Computed values

r2SCAN on r2SCAN+rVV10 geometries predicts that Si_Al at the 180° domain wall parallel to (21-30) in hexagonal wurtzite AlN (IDB*, 1 kink/2½ cells, kinks shift with the DW step, ε_biaxial = +2% ⊥ polar axis, q = +1, 1 defect/82 Å² of DW) (remark: not checked against measurements; uncorrected for its images' field, which can attract the wall) has a trapping energy of the defect at the domain wall, positive if attractive of 0.082 eV and a defect energy offset between the two domains, magnitude of 0.000 eV.